Simulation summary

compound & case & functional & remark & Bader charge of the attacked Ti [e] & Bader charge of the leaving O [e] & Bader charge of the molecule's F [e] & Bader charge of the transferred H [e] \\
\hline
TiO$_2$ in the amorphous state & reaction Ti-O + HF → Ti-F + H-O of one molecule with one Ti-O bond, post-reaction configuration for one typical 1.95 Å bond, original first shell of the attacked Ti: 6 O, of the leaving O: 3 Ti at 107° and 135° to the bond & r2SCAN+rVV10 & a learned potential made the glass; other bonds change too; the molecule splits at another bond first; the attacked bond doesn't fully break & 2.33 & -1.28 & -0.74 & 0.66 \\